Computed values

| compound | space group | case | method | remark | result | lab value |
|---|---|---|---|---|---|---|
| MoHfSi4 | P4/mmm | - | PET-MAD-S 1.6 (machine-learned potential) | - | cell volume per atom 14.5 Å3/atom | - |
| AlGaNP (110) surface | Pmc21 | thickness t = 9.1 Å | PBEsol | - | calculated Eg^dir 1.521 eV | - |
| pyrite-type GeN2 | - | - | r2SCAN | - | cell volume per atom 8.5 Å3/atom | - |
| ZrMgN2 (110) surface | I41/amd | thickness t = 14.1 Å | HISS | doubtful: it includes the strain energy of another functional's geometry | surface energy γ 2.96 J/m² | - |
| ordered Hf0.8Zr0.2SSe | Cm | isolated sheet, 1-layer | mBEEF | doubtful | E_vac − E_CBM 5.16 eV | - |
| VRbBr3 | P63/mmc | - | PBEsol | doubtful: the gap is so narrow that the bands may be crossed or inverted | calculated VBM–CBM gap 0.14 eV | - |
| NbMo2TiSe8 | Pmm2 | - | SOGGA11 | - | DOS within ~0.4 eV of EF 0.586 states/eV per atom | - |
| Ni2Cu4Al9 | P-3m1 | - | HSE06 | - | DOS within ~0.4 eV of EF 0.184 states/eV per atom | - |
| NiAs-type CuSn | P63/mmc | tin-site aluminum, 1 out of 16 | HSE06 | - | energy of substitution 0.05 eV | - |
| Cu2CrSe4 | I-42m | sheet, 1 layer | LDA | - | ionization energy 4.91 eV | - |
| GaV2 | - | slab model of the (110) surface, ~11 Å thick, outermost Ga replaced by Al | LDA | - | DOS within ~0.2 eV of EF 1.221 states/eV per atom; spin polarization near EF 1.50 %; largest single-site spin moment (m_max) 0.534 Bohr magnetons | - |
| Ag3TeSe3Br | R3m | selenium-site nitrogen, 1 out of 12 | r2SCAN | - | a-axis lattice constant 8.032 angstrom; c-axis lattice parameter 11.65 angstrom; average distance from the dopant site to its 4 nearest neighbors 2.135 angstrom; lattice volume change on a per-atom basis -4.631 % | - |
| C14 Laves phase Ag2K | - | potassium-site rubidium, 1 out of 12 | PBEsol | - | energy of substitution 0.21 eV | - |
| Al2Se3 (110) surface | Imm2 | thickness t = 14.5 Å | GW (G0W0@r2SCAN) | - | calculated Eg^dir 3.903 eV | bulk Al2Se3 (wurtzite, P63mc): band gap = 3.1 eV (298 K) |
| Sn2BeMgAs4 | I-4 | - | HSE06 | - | calculated VBM–CBM gap 1.24 eV | - |
| Al2Co3Ti5 | P4/mmm | - | PET-OMat-S (machine-learned potential) | - | elastic tensor component C44 67.92 GPa; Poisson's ratio (Hill) 0.327; vL (polycrystal) 6.083 km s⁻¹; transverse elastic wave velocity in the polycrystal 3.084 km s⁻¹; Debye temperature from elastic constants 422.4 K | - |